Computed values

formula	symmetry	theory	remark	formation energy referenced to the R3̄m phases of GeSe and GeS [meV/atom]
monoclinic Ge₆SeS₅	Cm	ωB97X	doubtful: it includes the strain energy of another functional's geometry	1.296